At the r2SCAN level, OsSe2 [Pa-3] (-3.6% biaxial strain in the (001) plane) shows a calculated E_gap of 0.00 eV.

At the HSE06@PBE level, triclinic SnCd₄GeSi₂N₈ [P1] (on the lattice of Zn4SnGeSi2N8) shows a calculated E_gap of 2.99 eV.

According to BLYP, trigonal Ni₇PtSi₄ [P3̄m1] (at 5 GPa) has a calculated E_gap of 0.00 eV.

At the PBE level, a nanosheet of Mo₂WS₆ (+3.6% biaxial strain in its plane) shows a calculated E_gap of 0.87 eV.

At the PBE level, tetragonal Al₂GaInSb₄ [P4̄m2] (+1% uniaxial strain along [110]) shows a calculated E_gap of 0.24 eV.

At the LDA level, Bi6Te5Se [P3m1] (+2% uniaxial strain along [1-100]) (remark: doubtful: the k-points may have missed a band edge, or a crossing of bands) shows a calculated E_gap of 0.00 eV.

At the PBE level, tetragonal WSnO₅ [I4mm] shows a calculated E_gap of 2.25 eV.

According to GFN1-xTB (tight binding), a nanosheet of W₃S₄Se₂ has a calculated E_gap of 2.13 eV.

At the PBEsol level, Al2ScInN4 [P2/m] (+2.4% uniaxial strain along [001]) shows a calculated E_gap of 1.76 eV.

At the PBEsol+D3(BJ) level, diaspore (HAlO₂) [Pnma] shows a calculated E_gap of 5.93 eV.

At the HSE06@PBE level, rhombohedral CdZnGeSiO₆ [R3] (+3% uniaxial strain along [0001]) shows a calculated E_gap of 4.01 eV.

At the r2SCAN+D3(BJ) level, InAlPSb [R3m] (+2% biaxial strain in the (0001) plane) shows a calculated E_gap of 0.43 eV.

At the PBEsol0 level, tetragonal Ge₃Sn [P4̄m2] shows a calculated E_gap of 0.00 eV.

At the HSE06 level, monoclinic MnCd₂MgS₄ [Pm] (+5.4% shear strain between [100] and [001]) shows a calculated E_gap of 2.52 eV.

At the B3LYP level, trigonal HgCd₂Te₃ [P3m1] shows a calculated E_gap of 1.21 eV.

According to WC, trigonal InY₂N₃ [P3̄m1] has a calculated E_gap of 0.59 eV.